Ti-Co-Al compound Ti₂CoAl₃ (space group No. 194) by DFT-r2SCAN -> (ρλ)_max (worst transport axis) 24.2 ×10⁻¹⁶ Ω m², current spin polarization 22 %
Fr₄KLiGa₂F₁₂ (space group No. 166) by r2SCAN shifted to the HSE06 gap -> direct-transition absorption onset at α = 1 × 10⁴ cm⁻¹ 8.33 eV, calculated optical absorption onset relative to E_g 0.22 eV, direct-transition absorption onset at α = 10 × 10⁴ cm⁻¹ 9.03 eV, α at 589 nm (direct transitions only) 0.00 per μm, ideal solar conversion efficiency of a 0.5 micron thick PV cell without phonon-assisted absorption 0.0 %